According to LDA, an atomically thin sheet of GeCrTe3 (R-3) (2 layers) has a calculated electronic band gap of 0.28 eV. Experiment gives bulk GeCrTe3 (R-3) a band gap of 0.6 eV (indirect, approximate). According to PBE+D3(BJ), an atomically thin sheet of ordered SnS1.5Se0.5 (C2/m) (1 layer) has a hole eff. mass (directional harmonic avg.) of 0.406 m0. According to PBEsol, Bi4AuSn4Cu (C2) has a calculated electronic band gap of 0.00 eV. According to PBE+D3(BJ), a sheet of HfSnS2Te2 (Pm) (1 layer) has a density of electronic states g(E) within roughly 0.2 eV on either side of the Fermi level of 0.238 states/eV per atom. According to RPBE, Br incorporated on the Te sublattice in NaCl-type indium(II) telluride (1 in 16) has a density of electronic states g(E) within roughly 0.4 eV on either side of the Fermi level of 0.470 states/eV per atom. At the r²SCAN level, NiMnSeTe (11-20) (P3m1) (5.8 Å film) (remark: doubtful) shows a density of electronic states g(E) within roughly 0.2 eV on either side of the Fermi level of 0.560 states/eV per atom, a degree of spin polarisation around E_F of 16.07 % and a largest local magnetic moment (spin contribution) of 3.881 μ_B. According to PBE+D3(BJ), fcc calcium metal (110) (5.9 Å film) has a density of electronic states g(E) within roughly 0.2 eV on either side of the Fermi level of 1.603 states/eV per atom. According to LDA, In incorporated on the Cd sublattice in Al2CdSO3 (R-3m) (1 in 4) (remark: doubtful: it includes the strain energy of another functional's geometry) has an energy of substitution of 0.25 eV. According to PBEsol, the (001) surface of clinopyroxene MgGeO3 (C2/c) (5.1 Å film) (remark: doubtful) has a mean nearest-neighbour distance of 1.817 Å and a shortest interatomic distance d_min of 1.699 Å. At the revTPSS level, antiperovskite Ti3InC (Pm-3m) shows a density of electronic states g(E) within roughly 0.4 eV on either side of the Fermi level of 0.703 states/eV per atom. At the LDA level, Ti3CN2 (P-3m1) shows a density of electronic states g(E) within roughly 0.2 eV on either side of the Fermi level of 0.364 states/eV per atom. At the SCAN level, Hg substituting for Cd (site 2 of 2) in MgCd2S3 (P63mc) (1 in 12) shows a calculated widest gap in the density of states around E_F of 1.841 eV and a calculated occupied-unoccupied gap of 1.841 eV. According to PBE, Cl incorporated on the O sublattice in HfGeO4 (hafnium germanate) (I41/a) (1 in 16) (remark: doubtful: it includes the strain energy of another functional's geometry) has an energy of substitution of 5.40 eV. According to SevenNet-l3i5 (machine-learned potential), neutral Zr on the Ga site in GaZr2 (I4/mcm) (24-atom cell, Zr-rich) has an E_f of 1.01 eV. According to MACE-MPA-0 (machine-learned potential), a neutral Fe vacancy (next to 4 B, 3 Co and 8 Fe) in Fe3CoB2 (Fmm2) (under +1.6% of biaxial strain in the (010) plane ({110} on the underlying tetragonal axes), 24-atom cell, from the pure elements) has an E_f of 2.00 eV. At the HSE06@PBE level, HfSSe (P3m1) shows a calculated electronic band gap of 1.35 eV. According to PBE+D3(BJ), PdPtS4 (P2/m) has a density of electronic states g(E) within roughly 0.2 eV on either side of the Fermi level of 0.217 states/eV per atom. According to PBEsol, neutral Ge on the Si site (next to 1 Ge and 3 Si) in ordered Si0.5Ge0.5 (R3m) (under +2.4% of biaxial strain in the (0001) plane ({111} on the underlying cubic axes), 32-atom cell, Si-rich) has an E_f of -0.10 eV. According to PBE, SnZr2HfO8 (P-42m) (remark: doubtful) has a hole eff. mass (directional harmonic avg.) of 1.924 m0. According to LDA, the (110) surface of RhNiAl2 (P4/mmm) (10.4 Å film) has a WF of 4.99 eV. According to LDA, MoZrS4 (Pmma) has a density of electronic states g(E) within roughly 0.4 eV on either side of the Fermi level of 0.558 states/eV per atom. At the WC level, Sc2GaN3 (Immm) shows a calculated electronic band gap of 0.78 eV. According to PBE, Li2NaRbO2 (100) (Pmn21) (3.4 Å film) (remark: doubtful: it includes the strain energy of another functional's geometry) has a specific surface energy of 0.39 J/m^2. At the r²SCAN level, Ga3PAsSb (11-20) (P3m1) (8.0 Å film) shows an E_vac − E_VBM of 5.11 eV.